Simulation summary

Within r2SCAN, antiperovskite Mn3NRh is found to have a reaction energy ΔE_rxn for loss of manganese as a solid of 0.52 eV per Mn atom.

Within r2SCAN, MnRh2Sb [No. 139] (remark: the crystal is unstable) is found to have a reaction energy ΔE_rxn for loss of manganese as a solid of 0.62 eV per Mn atom.